[rVV10] WSn2SSe5 [P3m1, no. 156]: elastic constant C33 = 40.82 GPa, elastic constant C44 = 10.66 GPa, Poisson's ratio (Hill average) = 0.274
[DFT (r2SCAN)] NbPtGa [F-43m, no. 216]: lattice constant a = 6.026 Å, density = 10.86 g/cm³, mean distance to the nearest neighbour = 2.609 Å
[DFT-PBEsol] Al2PSb [R3m, no. 160]: lowest optical phonon at the zone centre (negative if imaginary) = 41.25 cm⁻¹
[DFT-PBEsol] ZnCdS2 [I-42d, no. 122]: lowest optical phonon at the zone centre (negative if imaginary) = 63.47 cm⁻¹, mean electronic relative permittivity = 6.274, long-wavelength refractive index (mean over directions) = 2.505